Computed values

Formula, Symmetry, Case, Method, Average DOS within approximately ±0.2 eV of the Fermi level [states/eV per atom]
mercuric arsenide, "Pn-3m, no. 224", -, WC, 0.526
Hf5CN4, "R-3m, no. 166", -2.4% (0001) biaxial strain, WC, 0.272